Simulation summary

compound; space group; system; method; remark; result
Si-I; -; Au_Si–H_i center, spin-polarized, total moment 2 μB at charge state 0 and 1 μB at charge state -1; DFT-r2SCAN; "the spin is unsure; other motions may carry the capture; one vibration describes it poorly; such barriers missed their lab check, and real ones can be far lower"; Eb (Marcus), hole capture, q = -1 0.18 eV
α-GaN; -; point defect Ir_Ga, spin-polarized, total moment 0 μB at charge state +2 and 1 μB at charge state +1; DD-r2SCAN; such barriers missed their lab check, and real ones can be far lower; "Marcus-theory energy barrier to electron capture, initial charge +2 0.88 eV; classical hole-capture energy barrier from the crossing of the configuration-coordinate curves, initial charge +1 0.36 eV; Eb (Marcus), hole capture, q = +1 0.30 eV"
monoclinic HfO2; P21/c; Rh on Hf's site, net spin 0 μB at charge -1 and 1 μB at charge -2; HISS; "the carrier changes its orbital on the way; such barriers missed their lab check, and real ones can be far lower"; Marcus-theory energy barrier to electron capture, initial charge -1 0.03 eV
4H-SiC; P6_3mc, hexagonal; point defect v_Si, at a cubic (k) Si lattice site, total spin moment 2 μB in the -2 charge state and 1 μB in the -3 charge state; DD-r2SCAN; such barriers missed their lab check, and real ones can be far lower; Marcus-theory energy barrier to electron capture, initial charge -2 0.05 eV